formula & case & theory & remark & CB edge position (0.60 of the way from the zone centre to K) vs. top vacuum level [eV] & fraction of the CBM probability density in layer 1 from the bottom [%] & fraction of the CBM probability density in layer 2 from the bottom [%] & fraction of the CBM probability density in layer 3 from the bottom [%] & fraction of the CBM probability density in layer 4 from the bottom [%] & fraction of the CBM probability density in layer 5 from the bottom [%] \\
\hline
5-layer stack of H-MoTe2 in AbA BcB CaC BcB AbA stacking & registry given bottom first, anions in caps & r2SCAN+rVV10 & not checked against measurements & -3.923 & 14 & 24 & 22 & 24 & 14 \\